DFT results

Calculations on monoclinic Sr₂YSbO₆ in P2₁/c with DFT (PBEsol) yield a volume per atom of 13.9 Å³/atom. Calculations on the neutral B interstitial in trigonal Rh₂Pd in P-3m1 (calculated in a cell of 27 atoms) with mBEEF yield a density of states within about 0.4 eV of the Fermi energy of 1.356 states/eV per atom.